First-principles data

Compound & Case & Method & Electron affinity (EA) [eV] \\
\hline
AlBAs2 & sheet, on the lattice of AlBP2 & HSE06 & 3.22 \\